First-principles data

At the PBEsol level, BeCdSeTe (Pmm2, no. 25) (+1.5% biaxial strain parallel to (100), zero out-of-plane strain) (remark: without LO-TO splitting) shows a highest zone-center phonon frequency of 450 cm⁻¹.
According to PET-OMat-S (machine-learned potential), FeNbF6 (Fm-3m, no. 225) (remark: without LO-TO splitting) has a highest zone-center phonon frequency of 624 cm⁻¹.